First-principles data

| Compound | Case | Method | Remark | d_min(C–C) [Å] | d_max(C–C) [Å] | d_C-Co [Å] | Bond length between adsorbate C and surface Mo [Å] | Vertical distance above the highest heavy atom of the adsorbate-free surface [Å] |
|---|---|---|---|---|---|---|---|---|
| pristine Mo(110) | C atom (bonded to 2 C and Co, and to Mo of the surface) of intact adsorbed dicobalt hexacarbonyl tert-butylacetylene, adsorbed at an areal density of 0.65/nm² | r2SCAN+rVV10 | partly dissociated, with a bond stretched by over 18% | 1.43 | 1.52 | 1.99 | 2.13 | 2.2 |